zinc selenide (space group #180), (10-13)-oriented surface by r2SCAN+rVV10 -> E_surf 0.56 J/m^2 [measured: ZnSe (F-43m): surface energy 0.6 J/m² ((110) face, fracture energy, fracture experiments)]
nickel titanate (space group #161), (10-14)-oriented surface by r2SCAN+U (remark: may be polar) -> E_surf 2.14 J/m^2
LuPtSn (space group #189), (10-11)-oriented surface by DFT-r2SCAN -> E_surf 1.28 J/m^2
MnAlSi (space group #107), (001)-oriented surface, no spin by DFT-r2SCAN (remark: may be polar) -> E_surf 2.20 J/m^2
Cu2ZnSiTe2Se2 (space group #5), (30-1)-oriented surface by DFT-r2SCAN -> E_surf 0.41 J/m^2
Ag2HgGeTeS3 (space group #8), (010)-oriented surface by DFT-r2SCAN -> E_surf 0.31 J/m^2
Cs4P2Se9 (space group C2/c), (11-2) surface by r2SCAN+rVV10 (remark: may be polar) -> E_surf 0.28 J/m^2
Ba2GeTe4 (space group #40), (131)-oriented surface by DFT-r2SCAN -> E_surf 0.35 J/m^2
AlNb3O9 (space group Pmc21), (110) surface by DFT-r2SCAN -> E_surf 0.87 J/m^2
diopside (calcium magnesium metasilicate), (13-1)-oriented surface by DFT-r2SCAN -> E_surf 1.22 J/m^2
Rb2Zn3S4 (space group #72), (112)-oriented surface by DFT-r2SCAN -> E_surf 0.36 J/m^2
Tb4TeS3 (space group P63/mmc), (10-13) surface by r2SCAN+rVV10 -> E_surf 1.20 J/m^2
Zr6FeBi2 (space group #189), (0001)-oriented surface by DFT-r2SCAN -> E_surf 1.49 J/m^2
MgCrB4 (space group Pbam), (110) surface by DFT-PBEsol -> E_surf 2.80 J/m^2
LaPd3Se4 (space group Pm-3n), (221) surface by DFT-r2SCAN -> E_surf 0.73 J/m^2
Co7Ge (space group #25), (021)-oriented surface by DFT-r2SCAN -> E_surf 2.01 J/m^2